Computed values

## La2MgNi16 [R3m, No. 160]
DFT (r2SCAN) results
total magnetic moment per atom: 0.37 Bohr magnetons per atom

## La3AlSn3 [C2/m, No. 12]
DFT (r2SCAN) results
total magnetic moment per atom: 0.07 Bohr magnetons per atom

## Ni2Rh4IrPt2 [C2/m]
DFT (r2SCAN) results
total magnetic moment per atom: 0.51 Bohr magnetons per atom

## K4ScNp3Se8 [R-3m]
r²SCAN+rVV10 results
total magnetic moment per atom: 0.75 Bohr magnetons per atom

## Na3CrO4 [P21, No. 4]
r²SCAN+U results
total magnetic moment per atom: 0.12 Bohr magnetons per atom

## Mn2PtGe [P4/mmm]
DFT (r2SCAN) results
total magnetic moment per atom: 0.00 Bohr magnetons per atom

## Ba2Sr2Fe4O11 [Cmmm, No. 65]
r²SCAN+U results
total magnetic moment per atom: 0.00 Bohr magnetons per atom

## Sc5Ge2Se2 [Cmce, No. 64]
DFT (r2SCAN) results
total magnetic moment per atom: 0.26 Bohr magnetons per atom